Simulation summary

- NiH⁻ + H dissociation channel of electron attachment to an isolated NiH2 molecule: B2GP-PLYP-D3(BJ)//ωB97X-D3(BJ) (remark: not checked against measurements; a ground state's spin is unsure) thermochemical threshold energy at 0 K 1.82 eV